DFT results

At the HSE06 level, N incorporated on the O sublattice (site 3 of 4) in V2TiMoO8 in Cmm2 (sublattice concentration 1/16) shows a mean density of states in a window of roughly ±0.4 eV centred on EF of 0.078 states/eV per atom, a spin polarization near the Fermi level of 88.80 %, a net spin magnetic moment per cell of 7 μ_B and a highest spin moment of any atom of 1.491 μ_B. At the r2SCAN level, a neutral vacant Fe site (site 2 of 6) in Fe14GaGe in Cmmm (32-atom host supercell) shows a mean density of states in a window of roughly ±0.4 eV centred on EF of 0.602 states/eV per atom, a spin polarization near the Fermi level of -43.15 %, a net spin magnetic moment per cell of 71.33 μ_B and a highest spin moment of any atom of 2.967 μ_B. According to r2SCAN+SOC, Cd incorporated on the In sublattice in Ca2PdIn in P4/mmm (sublattice concentration 1/8) has a mean density of states in a window of roughly ±0.4 eV centred on EF of 0.483 states/eV per atom. According to HISS, Ga substituting for Ni in NiSi in Pmmn (1 in 16) has a mean density of states in a window of roughly ±0.4 eV centred on EF of 0.253 states/eV per atom. At the HSE06 level, Mg5YPt in Cmcm shows a mean density of states in a window of roughly ±0.4 eV centred on EF of 0.404 states/eV per atom. At the r2SCAN+D3(BJ) level, Cl substituting for P in Nb4InC2P in P-6m2 (1 in 4) shows a mean density of states in a window of roughly ±0.4 eV centred on EF of 0.402 states/eV per atom. According to PBEsol, La3Ga4 in Immm has a mean density of states in a window of roughly ±0.4 eV centred on EF of 0.883 states/eV per atom, a Voigt–Reuss–Hill shear modulus of 27.54 GPa, a modulus of elasticity (Hill average) of 71.20 GPa, a Poisson's ratio (Hill) of 0.293, a polycrystalline longitudinal elastic wave velocity vl of 3.785 km/s and a speed of sound (shear waves, polycrystal) of 2.049 km/s. According to r2SCAN+rVV10, ZrTiGeSi3 in C2221 has a mean density of states in a window of roughly ±0.4 eV centred on EF of 0.353 states/eV per atom. According to TPSS, MgHfNi4 in F-43m has a mean density of states in a window of roughly ±0.4 eV centred on EF of 0.749 states/eV per atom. At the PBEsol level, P incorporated on the Se sublattice (next to 1 Ge, 3 Li and 2 Zr) in Li2GeZrSe4 in P2/m (sublattice concentration 1/16) shows a mean density of states in a window of roughly ±0.4 eV centred on EF of 0.166 states/eV per atom. At the r2SCAN level, a neutral Ag vacancy in Pd3AgCu2 in P-3m1 (54-atom cell) shows a mean density of states in a window of roughly ±0.4 eV centred on EF of 0.502 states/eV per atom. At the r2SCAN level, LaAu5 in P6/mmm shows a mean density of states in a window of roughly ±0.4 eV centred on EF of 0.518 states/eV per atom. According to PBEsol+SOC, V2MoFe in Pmma has a mean density of states in a window of roughly ±0.4 eV centred on EF of 0.933 states/eV per atom, a highest spin moment of any atom of 0.929 μ_B and a maximum absolute site-resolved orbital moment m_orb of 0.024 μ_B. At the HSE12 level, Ag3CuIn in Pnma shows a mean density of states in a window of roughly ±0.4 eV centred on EF of 0.219 states/eV per atom. At the TM level, a neutral vacant Al site (13-fold site) in Ti6Ru7Al16 in Fm-3m (29-atom host supercell) shows a mean density of states in a window of roughly ±0.4 eV centred on EF of 0.609 states/eV per atom. According to r2SCAN, a neutral Mn-on-Al antisite defect in Nb6MnAl in Pm-3 (32-atom host supercell) has a mean density of states in a window of roughly ±0.4 eV centred on EF of 0.788 states/eV per atom. At the HSE06 level, Au5Ag7 in Pmm2 shows a mean density of states in a window of roughly ±0.4 eV centred on EF of 0.228 states/eV per atom. At the HSE06 level, Hf5TiC2N4 in P-3m1 shows a mean density of states in a window of roughly ±0.4 eV centred on EF of 0.211 states/eV per atom. According to PBEsol, a neutral Sc-on-Pt antisite defect (site 2 of 4) in Ca2ScPt7P3 in I-4m2 (26-atom host supercell) has a mean density of states in a window of roughly ±0.4 eV centred on EF of 0.351 states/eV per atom. According to LDA, a neutral Zn interstitial in BaZn3Ga in I4mm (25-atom cell) has a mean density of states in a window of roughly ±0.4 eV centred on EF of 0.430 states/eV per atom. According to HSE06, a neutral Sb vacancy in Pd6InSb in P4/mmm (32-atom cell) has a mean density of states in a window of roughly ±0.4 eV centred on EF of 0.473 states/eV per atom. At the r2SCAN level, a neutral vacant Ga site (site 3 of 6) in Ga2NAs in Pm (24-atom host supercell) shows a mean density of states in a window of roughly ±0.4 eV centred on EF of 0.190 states/eV per atom. At the PBEsol level, La3TiBi5 in P63/mcm (remark: doubtful) shows a mean density of states in a window of roughly ±0.4 eV centred on EF of 0.444 states/eV per atom. According to HSE06+D3(BJ), a neutral Hf self-interstitial in Hf3TaSe8 in P-3m1 (36-atom host supercell) has a mean density of states in a window of roughly ±0.4 eV centred on EF of 0.202 states/eV per atom.